Computed values

r²SCAN run on tetragonal Hf2FeCo2IrAl2 (P-4m2, No. 115) finished: log-log slope of magnetic moment versus volume = 3.34, B = 170 GPa
r²SCAN run on tetragonal strontium indium germanide Sr5InGe2 (I4/mcm, No. 140) finished: log-log slope of magnetic moment versus volume = 0.07, B = 29.3 GPa